Simulation summary

Compound  Case  Functional  Remark  Initial-state ΔBE(Zn 1s) vs. the Zn mean in the defect-free film [eV]  Initial-state ΔBE(Zn 1s) vs. the same atom without the defect [eV]
amorphous oxide of Ga and Zn in the atomic ratio 1:5  Zn atom (bonded to 4 O and 1 H; to 4 O without the defect; 1.88 Å from the defect) at an O vacancy with one H 2.8 Å away (charge -1; as H on metal; the missing O was bonded to 1 Ga and 2 Zn; the metals nearest to the vacant site are Zn at 1.5 Å, Ga at 1.6 Å, Zn at 1.9 Å, Zn at 3.2 Å and Zn at 3.5 Å)  r²SCAN  not checked against measurements; a learned potential made the glass; metals trap two of the electrons, and in HSE06 such forms are almost never as stable as charge +1; without the cell's charged background, about 0.2 eV higher per unit of positive charge; with the core hole its sign may differ  0.04  0.13
amorphous oxide of In and Zn in the atomic ratio 1:5  Zn atom (bonded to 4 O; 2.40 Å from the defect) at interstitial H (charge +1; as a hydroxyl; nearest metals Zn at 2.3 Å, Zn at 2.4 Å, Zn at 2.6 Å, Zn at 2.7 Å and Zn at 2.8 Å)  r²SCAN  not checked against measurements; a learned potential made the glass; includes a lasting rearrangement of the glass; without the cell's charged background, about 0.2 eV higher per unit of positive charge; with the core hole its sign may differ  -0.07  -0.01